Simulation summary

compound  space group  case  method  calculated forbidden gap width at the crystal surface [eV]
B₂MgO₆Sr₂  C2/m  (201̄) slab, outermost layer O (out of BO), subsurface B (out of BO) and Sr  r2SCAN  3.67
Ba₂O₅W  Pnma  (100) slab, outermost layer BaO₂ (out of BaWO₂), subsurface O, W (out of BaWO₂) and BaO  r2SCAN  3.25
K₂HgCl₄·H₂O  Pbam  (101) slab, outermost layer K, subsurface KH  r2SCAN  3.12
Ge₃La₄S₁₂  R3c  (112̄0) slab, outermost layer S (out of LaS₂), subsurface LaS (out of LaS₂) and GeS  r2SCAN  1.95
Ag₂HgS₄Sn  I4̄2m  (110) slab, outermost layer a half layer of Ag, subsurface S  r²SCAN+rVV10  0.27
CoFS  P2/m  (110) slab, outermost layer F, subsurface S  r2SCAN  0.94
Ca2GaRuO6  P21/c  (10-1) surface, ending in 2 O over O  r2SCAN  1.08
Cu2MnSiS4  Pmn21  (110) surface, ending in MnS over CuS  r2SCAN  1.66
Ru2TiSi  Fm-3m  (100) surface, ending in half a plane of Ru over TiSi  r2SCAN  0.00
Na₂Se₂  P6₃/mmc  (0001) slab, outermost layer a half layer of Na, subsurface Se  r²SCAN+rVV10  0.82
CaGeMg  Pnma  (100) slab, outermost layer Ca, subsurface Mg  r2SCAN  0.20
Al₂GeSe  I4̄2d  (101) slab, outermost layer a half layer of Al, subsurface Se  r2SCAN  0.46
anti-Ruddlesden-Popper OP₂Sr₄  I4/mmm  (101) slab, outermost layer a half layer of SrO, subsurface Sr  r²SCAN+rVV10  1.14
BiO₃Sb  Pnnm  (010) slab, outermost layer Bi, subsurface O  r²SCAN+rVV10  3.18
BeCe₃CrS₇  P6₃  (112̄0) slab, outermost layer Ce, subsurface CeS₂, 2 S, Ce and 2 S  r2SCAN  0.28
ZrGe2O6  C2/c  (100) surface, ending in O over Ge, O and O  r2SCAN  4.64
Ba2Si5N8  Pmn21  (010) surface, ending in Si over 2 N  r2SCAN  1.57
Zn2Si2As3P  C2  (100) surface, ending in half a plane of As over ZnSi  r2SCAN  0.84
BiCaO₆Ru  P3̄1c  (0001) slab, outermost layer a half layer of Ca, subsurface 3 O  r2SCAN  0.36
HgMg₂Te₃  Cc  (010) slab, outermost layer MgHgTe₂, subsurface Mg₂Te₂  r²SCAN+rVV10  1.71
MoF3  R-3c  (0001) surface, ending in half a plane of Mo over 3 F  r²SCAN+U  2.14
AgMgO₄V  Pnma  (100) slab, outermost layer O, subsurface V, Ag and 3 O  r2SCAN  2.64
B₂CrGaO₆  R3̄  (011̄2) slab, outermost layer a half layer of O, subsurface a half layer of B₂O₂, a half layer of O and GaCr  r²SCAN+U  2.60
CS₃Tl₂  C2/c  (110) slab, outermost layer Tl, subsurface S  r²SCAN+rVV10  1.67
Bi₃GaO₆  Cmc2₁  (130) slab, outermost layer O, subsurface Bi₂O  r2SCAN  3.02
FeCl2·2H2O  C2/m  (010) surface, ending in 2 H over O and FeCl2  r²SCAN+U+rVV10  3.37
AsSbSe₃  P2₁/m  (012) slab, outermost layer Se, subsurface Se and Sb  r²SCAN+rVV10  0.34
CdCu₂S₂Se₂Si  C2  (101) slab, outermost layer CdCu2S2Se2Si, subsurface CdCu2S2Se2Si  r2SCAN  1.07
MgCl₂·H₂O  Pnma  (100) slab, outermost layer Cl, subsurface H  r²SCAN+rVV10  5.68
CuNiO₂  C2/m  (112̄) slab, outermost layer O, subsurface CuNi  r²SCAN+U  0.62
B₂S₄Sr  P2₁/c  (001) slab, outermost layer Sr, subsurface BS  r2SCAN  3.12
LuNaP₂S₆  P1̄  (101) slab, outermost layer S, subsurface S and S  r2SCAN  2.91